Simulation summary

B2GP-PLYP-D3(BJ)//ωB97X-D3(BJ) predicts that the gas-phase dissociative ionization e⁻ + Co(vtms)(CO)(NO) → Co(CO)(NO)⁺ + SiMe3(vinyl) + 2 e⁻ (vtms: vinyltrimethylsilane) (remark: not checked against measurements) has a reaction threshold energy from thermochemistry at 0 K of 8.69 eV.